Calculated properties

PW6B95-D3(BJ)//ωB97X-D3(BJ) predicts that the gas-phase ligand exchange BCl3 + AlH(CH3)2 → BHCl2 + Al(CH3)2Cl (remark: not checked against measurements) has an enthalpy of reaction at 298 K of -99.3 kJ mol⁻¹.
r2SCAN-D4//PBE0-D3(BJ) gives the gas-phase reaction Zn(iPr-amd)2 + H2O → Zn(OH)(iPr-amd) + HiPr-amd (iPr-amd: N,N'-diisopropylacetamidinato) (remark: not checked against measurements) a reaction enthalpy at 298 K of 48.9 kJ mol⁻¹.
ωB97M-V//ωB97X-D3(BJ) predicts that the bimolecular gas-phase insertion step SiH2 + AlH(CH3)2 → Al(SiH3)(CH3)2 has an enthalpy of reaction at 298 K of -219.1 kJ mol⁻¹, a ΔG_rxn (100 °C, 1 bar) of -166.4 kJ mol⁻¹, a ΔG_rxn (200 °C, 1 bar) of -151.8 kJ mol⁻¹, a ΔG_rxn (300 °C, 1 bar) of -137.2 kJ mol⁻¹ and a ΔG_rxn (400 °C, 1 bar) of -122.7 kJ mol⁻¹.
CCSD(T)//ωB97X-D3(BJ) predicts that the gas-phase oxidative addition RhCp + H2 → RhH2Cp (remark: the same calculation in ωB97M-V missed its lab check on transition metals' reaction enthalpies) has an enthalpy of reaction at 298 K of -131.4 kJ mol⁻¹.